Formula & Symmetry & Case & Functional & Remark & Result \\
\hline
TiPdSi & P-62m, No. 189 & - & r2SCAN+rVV10 & - & D(E) averaged from about 0.4 eV below to about 0.4 eV above EF 0.569 states/eV per atom \\
δ′-Ti2N & I41/amd, No. 141 & Si substitutional on Ti (SiTi), 12.5% Si doping & MS2 & - & D(E) averaged from about 0.4 eV below to about 0.4 eV above EF 0.499 states/eV per atom \\
Sr6Mg2N & Fm-3m, No. 225 & - & HSEsol & - & D(E) averaged from about 0.4 eV below to about 0.4 eV above EF 0.785 states/eV per atom \\
BaPdP & P213, No. 198 & neutral P self-interstitial (P_i), 24-atom host supercell & PBEsol & - & D(E) averaged from about 0.4 eV below to about 0.4 eV above EF 0.415 states/eV per atom \\
Ir2ZnGa & Cmmm, No. 65 & - & PBEsol & - & D(E) averaged from about 0.4 eV below to about 0.4 eV above EF 0.281 states/eV per atom; Voigt–Reuss–Hill shear modulus 105.5 GPa; Hill-averaged Young's modulus 276.6 GPa; ν_VRH 0.311; isotropic aggregate VP 4.909 km/s; vt (polycrystal) 2.570 km/s \\
SrCa2Pt9 & C2/m, No. 12 & Hf substitutional on Ca (HfCa), substituted fraction x = 1/6 & HSE06 & - & D(E) averaged from about 0.4 eV below to about 0.4 eV above EF 0.451 states/eV per atom \\
AuZnGe & F-43m, No. 216 & Ni substitutional on Zn (NiZn), substituted fraction x = 1/8 & PBEsol & - & D(E) averaged from about 0.4 eV below to about 0.4 eV above EF 0.350 states/eV per atom \\
SrNi4O8 & R-3m, No. 166 & Hf substitutional on Ni (HfNi) (site 1 of 2), substituted fraction x = 1/8 & PBEsol & - & D(E) averaged from about 0.4 eV below to about 0.4 eV above EF 0.486 states/eV per atom; degree of spin polarisation around EF 45.21 %; M_tot per cell 3.916 Bohr magnetons; largest single-site spin moment (m_max) 0.731 Bohr magnetons \\
Hf5Te4 & I4/m, No. 87 & Y substitutional on Hf (YHf) (12-fold site), 10% Y doping & SG4 & - & D(E) averaged from about 0.4 eV below to about 0.4 eV above EF 0.624 states/eV per atom \\
NbSnS3Se & P3m1, No. 156 & N substitutional on S (NS) (site 6 of 6), substituted fraction x = 1/18 & rVV10 & - & D(E) averaged from about 0.4 eV below to about 0.4 eV above EF 0.387 states/eV per atom \\
perovskite CaIrO3 & - & - & r²SCAN & - & D(E) averaged from about 0.4 eV below to about 0.4 eV above EF 0.577 states/eV per atom \\
TaMoS3Se & Cm, No. 8 & F substitutional on S (FS) (site 1 of 3), substituted fraction x = 1/18 & rVV10 & - & D(E) averaged from about 0.4 eV below to about 0.4 eV above EF 0.488 states/eV per atom \\
Ta2WMoSe8 & P-6m2, No. 187 & Sb substitutional on Se (SbSe) (site 2 of 4), substituted fraction x = 1/32 & r2SCAN+D3(BJ) & - & D(E) averaged from about 0.4 eV below to about 0.4 eV above EF 0.443 states/eV per atom \\
Hf2TiSe2Te4 & - & 2D form & r2SCAN+D3(BJ)-ATM & doubtful & D(E) averaged from about 0.4 eV below to about 0.4 eV above EF 0.231 states/eV per atom \\
AuCu2Zn & I4/mmm, No. 139 & Pd substitutional on Au (PdAu), substituted fraction x = 1/8 & r2SCAN+D3(BJ)-ATM & - & D(E) averaged from about 0.4 eV below to about 0.4 eV above EF 0.280 states/eV per atom \\
In9Sn2Bi & P4/mmm, No. 123 & neutral antisite Sn on the In sublattice (SnIn) (site 3 of 4), 24-atom host supercell & r2SCAN+SOC & - & D(E) averaged from about 0.4 eV below to about 0.4 eV above EF 0.489 states/eV per atom \\
Y4O & Pm-3m, No. 221 & neutral O vacancy (VO), 35-atom host supercell & TM & - & D(E) averaged from about 0.4 eV below to about 0.4 eV above EF 1.209 states/eV per atom \\
NbNi2 & I4/mmm, No. 139 & neutral antisite Ni on the Nb sublattice (NiNb), 27-atom host supercell & LDA & - & D(E) averaged from about 0.4 eV below to about 0.4 eV above EF 0.757 states/eV per atom \\
VTa2NbC4 & R3m, No. 160 & neutral vanadium vacancy (Vac_V), 32-atom host supercell & AM05 & - & D(E) averaged from about 0.4 eV below to about 0.4 eV above EF 0.348 states/eV per atom \\
Y2IrRh3Ge4 & C222, No. 21 & Pb substitutional on Ge (PbGe) (next to 1 Ge and 4 Rh), substituted fraction x = 1/12 & HSE06 & - & D(E) averaged from about 0.4 eV below to about 0.4 eV above EF 0.301 states/eV per atom \\
Hf2Mo3Cr & R-3m & - & vdW-DF2 & - & D(E) averaged from about 0.4 eV below to about 0.4 eV above EF 0.679 states/eV per atom \\
AgCu8In3 & P3m1, No. 156 & neutral Cu vacancy (VCu) (site 4 of 4), 36-atom host supercell & r²SCAN & - & D(E) averaged from about 0.4 eV below to about 0.4 eV above EF 0.319 states/eV per atom \\
Ti2RuAu & P4/mmm & Hf substituting for Ti, 1 in 16 & HSE06 & - & D(E) averaged from about 0.4 eV below to about 0.4 eV above EF 0.593 states/eV per atom \\
Cr2GaC MAX phase & P63/mmc, No. 194 & B substitutional on C (BC), 25% B doping & HSE06 & - & D(E) averaged from about 0.4 eV below to about 0.4 eV above EF 0.245 states/eV per atom; degree of spin polarisation around EF 19.54 %; M_tot per cell 20.08 Bohr magnetons; largest single-site spin moment (m_max) 2.800 Bohr magnetons \\